{"compound": "BaSi", "space_group": "Cmcm", "system": "at 1 GPa", "method": "SevenNet-l3i5 (machine-learned potential)", "lowest optical-branch frequency at the BZ center (negative for an imaginary mode) [cm-1]": 61.32}